DFT results

Compound, System, Theory, Remark, Result
amorphous SiO2 with 4.1 OH per nm², "surface O atom (bonded to Si, and to Si of the adsorbate; 0.4 Å below the adsorbate-free surface's top heavy atom) beside the adsorbed product of the step O-SiCl3* + H2O → O-SiCl2(OH)* + HCl (earlier: SiCl4 binds at O-H and loses Cl as HCl), coverage 0.69 per nm²", r²SCAN on r²SCAN+rVV10 geometries, "one small patch, and a learned potential made the glass; the surface is metastable, as it has a lower form; the product may have lower forms", O Bader charge (ground state) -1.61 e; atoms-in-molecules (AIM) charge on O with the core vacancy present and its charge counted -0.90 e
subsurface interstitial C under the Pd(100) surface, "1.6 C atoms/nm², most stable site 2.15 to 4.3 Å deep", BEEF-vdW on rescaled rev-vdW-DF2 geometries, the same calculation in rev-vdW-DF2 missed its lab check on pure metals, C incorporation energy referenced to gaseous CH4 minus 2 H2 (negative means exothermic) 1.61 eV; energy relative to adsorbed C 0.49 eV
reaction MoCl4(g) + SiH2Cl2(g) → Mo(SiHCl2)Cl3(g) + HCl(g), -, ωB97X-D3(BJ), -, length of the new molybdenum–silicon bond in the first reaction product 2.44 Å; MBO(Mo–Si) for the new bond in the first product 1.02; Hirshfeld partial charge on the Mo atom of the first product 0.49 e; distance between the newly bonded H and Cl atoms in the second product 1.28 Å; BO_Mayer(H–Cl) of the new bond in product 2 0.99
hydroxyl-terminated α-Al2O3(0001) at a bridging OH coverage of 15.3 nm⁻², "C atom (in C4H12NSi; bonded to N and 3 C) of the adsorbed product of the step O-H* + SiH2(NHtBu)2 → O-SiH2(NHtBu)* + tBuNH2, adsorption density 0.73 nm⁻²", r²SCAN+rVV10, the product may have lower forms, "bonded C–N distance 1.47 Å; interatomic distance between bonded C atoms 1.53 Å; height along the surface normal, measured from the adsorbate-free slab's topmost heavy atom 3.5 Å"
bare Co(0001), "surface Co atom (bonded to 9 Co, and to S of the adsorbate; level with the adsorbate-free surface's top heavy atom) beside reacted thiophene (rearranged), coverage 1.19 per nm²", r²SCAN ΔSCF on r²SCAN+rVV10 geometries, "its lab check passed, but had no case like this; other products may be lower; about the mean of a spin-split line", Co 2p3/2 CLS relative to the substrate component -0.03 eV; initial-state part of BE(Co 2p3/2) − BE(substrate Co 2p3/2) -0.10 eV; core-hole screening contribution to the Co 2p3/2 BE shift relative to the substrate signal 0.07 eV
(2×1) Si(100) with one hydrogen atom chemisorbed on each atom of the surface dimers, "etch step (*Si)SiBr3 + HBr(g) → *SiH + SiBr4(g) (HBr breaking the last Si-Si back bond; once the site has reacted with 2 HBr), 1.18 nm² surface cell", r²SCAN+rVV10, not checked against measurements; may include the relief of strain in an etched pit, overall reaction energy (isolated reactants to isolated products) -0.91 eV; energy change on forming the adsorbed products from the separated reactants -1.32 eV; energy required to desorb the volatile reaction product 0.41 eV
Co_Al at the Σ3 (111)[1-10] STGB in CsCl-type RuAl, Γ = 1/0.62 atoms/nm², r²SCAN, not checked against measurements; the fracture surfaces are metastable, "change in ideal work of separation per segregant atom, Rice-Wang thermodynamic model, segregant at its most favourable site on either fracture surface (negative if embrittling) -0.12 eV; areal change in separation energy caused by the solute, for the most favorable site on either fracture surface -0.03 J/m^2; E(solute at its most stable site on either fracture surface) − E(solute substituted in bulk RuAl) -0.31 eV"
"InGaZnO4 (amorphous, low density, 4.75 g/cm³)", "Ga atom (neighbours O at 1.84, 1.86, 1.91 and 1.94 Å; nearest metal Ga at 2.81 Å; 3.99 Å from the defect) at an O vacancy (charge +1; the missing O was bonded to 1 Ga and 2 Zn; nearest metals Ga at 1.8 Å, Zn at 2.6 Å, Zn at 2.8 Å, In at 3.0 Å and Ga at 3.7 Å)", HSE06 on r²SCAN geometries, a learned potential made the glass; this form is never the stable one in HSE06, l = 0 component of the spin population in the atom's PAW augmentation sphere 0.002 electrons; l = 1 projected spin population in the atom's PAW augmentation sphere -0.001 electrons; on-site d spin population (PAW sphere) 0.002 electrons